First-principles data

crystal & space group & system & theory & remark & result \\
\hline
cubic perovskite cesium calcium hydride & - & element: H, temperature: 600, vacancies: 2 & PET-MAD corrected by r²SCAN, by classical dynamics & an upper limit & base-10 logarithm of the hydrogen tracer diffusivity D* (or its upper bound) at 600 K and 2% vacancies on the H sublattice, by MD using a DFT-corrected machine-learning potential -7.41 cm²/s; log₁₀ of the 600 K H ionic conductivity σ (H vacancy fraction 2%, may be an upper limit) -2.34 log₁₀ of S/cm \\
NaH (sodium hydride) & P6_3/mmc & element: H, temperature: 600, vacancies: 2 & PET-MAD corrected by r²SCAN, by classical dynamics & - & base-10 logarithm of the hydrogen tracer diffusivity D* (or its upper bound) at 600 K and 2% vacancies on the H sublattice, by MD using a DFT-corrected machine-learning potential -6.88 cm²/s; log₁₀ of the 600 K H ionic conductivity σ (H vacancy fraction 2%, may be an upper limit) -1.77 log₁₀ of S/cm; activation energy of hydrogen self-diffusion with 2% vacancies on the hydrogen sublattice from molecular dynamics with a DFT-corrected interatomic potential 0.49 eV \\
Ba2CaH6 & P-62m & element: H, temperature: 600, vacancies: 2 & PET-MAD corrected by r²SCAN, by classical dynamics & - & base-10 logarithm of the hydrogen tracer diffusivity D* (or its upper bound) at 600 K and 2% vacancies on the H sublattice, by MD using a DFT-corrected machine-learning potential -5.72 cm²/s; log₁₀ of the 600 K H ionic conductivity σ (H vacancy fraction 2%, may be an upper limit) -0.49 log₁₀ of S/cm \\